Simulation summary

formula, symmetry, case, functional, remark, surface formation energy [J/m2], experiment
Al(0 0 1) surface, -, 10.0 Å slab, LDA, -, 1.1, Al (Fm-3m): mean surface energy 0.98 J/m²
CrAsTe(0 0 1) surface, P213, 12.5 Å slab, LDA, doubtful: it includes the strain energy of another functional's geometry, 0.9, -
ThAu2In, Fm-3m, "(110) surface, 5.0 Å film", r2SCAN+SOC, doubtful: it includes the strain energy of another functional's geometry, 1.0, -
PtNi2Ga(1 0 0) surface, I-4m2, 5.6 Å slab, optB88-vdW, doubtful: it includes the strain energy of another functional's geometry, 2.1, -
BeHg3Te4, I-42m, "(100) surface, 6.3 Å film", HSE06, -, 0.4, -
ThCr2Si2-type SrRh2As2(1 0 0) surface, -, 8.1 Å slab, r2SCAN, -, 0.9, -
SrCa2Ga2(1 0 0) surface, I4/mmm, 14.5 Å slab, HSEsol, doubtful: it includes the strain energy of another functional's geometry, 0.6, -
Pb2SnS3(0 1 0) surface, Imm2, 8.8 Å slab, PBEsol, -, 0.3, -
W7Ni6(10-11) surface, R-3m, 12.2 Å slab, PBEsol, -, 3.3, -
ThAu2Si2(1 0 0) surface, I4/mmm, 4.3 Å slab, PBEsol, -, 1.3, -
Ti3CrRu4(1 1 0) surface, P4/mmm, 8.6 Å slab, PET-OMat-S (machine-learned potential), -, 2.4, -
Ir2PdSi2(1 0 0) surface, P4/mbm, 10.5 Å slab, mBEEF, doubtful: it includes the strain energy of another functional's geometry, 2.2, -
Sc6Zr2O(1 0 0) surface, C2/m, 11.6 Å slab, LDA, doubtful: it includes the strain energy of another functional's geometry, 1.5, -
ZrNb2MoN4(11-20) surface, P3m1, 4.5 Å slab, r2SCAN, -, 2.2, -
PdNi4Cu4(1 1 0) surface, I4/mmm, 10.7 Å slab, PBEsol, -, 2.5, -
BaSrZnAl(11-20) surface, R3m, 8.9 Å slab, HSE06, doubtful: it includes the strain energy of another functional's geometry, 0.6, -
SrCu2SiS4, I-42m, "(100) surface, 6.1 Å film", HSE06, -, 0.3, -
Al2GeTe(1 1 0) surface, I-42d, 14.8 Å slab, PBEsol+D3, doubtful: it includes the strain energy of another functional's geometry, 0.8, -
Ti6Al2O(0001) surface, P-3m1, 18.5 Å slab, SevenNet-l3i5 (machine-learned potential), -, 1.5, -
Mg2LaZn4(1 0 0) surface, I4/mmm, 6.9 Å slab, PBEsol, -, 1.2, -
NiSbO2, C2221, "(001) surface, 9.8 Å film", r2SCAN, doubtful: it includes the strain energy of another functional's geometry, 0.8, -
RuNiGeSi(0 0 1) surface, P21, 13.9 Å slab, r2SCAN, -, 1.9, -
MgAg3ZnGa(1 0 0) surface, P21/m, 14.8 Å slab, PET-OMAD-S (machine-learned potential), -, 1.0, -
MnNbO4, I-4m2, "(100) surface, 3.9 Å film", AM05, doubtful: it includes the strain energy of another functional's geometry, 0.5, -
La3In2Ge(10-10) surface, P-3m1, 14.0 Å slab, PBEsol, -, 1.0, -
Ir3Al4(0001) surface, R-3m, 20.2 Å slab, r2SCAN, -, 1.7, -
Ca3Mg2Al, P4/mmm, "(110) surface, 5.4 Å film", PET-MAD-S 1.6 (machine-learned potential), -, 0.6, -
Ta3Ge2, P4/mbm, "(100) surface, 13.6 Å film", optPBE-vdW, doubtful: it includes the strain energy of another functional's geometry, 2.0, -
GaAl3BAs5(11-20) surface, R3m, 5.8 Å slab, r2SCAN+D4, -, 0.8, -
CuCd2InS4(1 0 0) surface, I-42m, 11.3 Å slab, PET-OMat-S (machine-learned potential), -, 0.8, -
RbHg2InTe4(0 1 0) surface, I222, 4.4 Å slab, PBEsol, -, 0.1, -
TiTa2NbC4(1 0 0) surface, I-4m2, 8.8 Å slab, r2SCAN+SOC, doubtful: it includes the strain energy of another functional's geometry, 1.6, -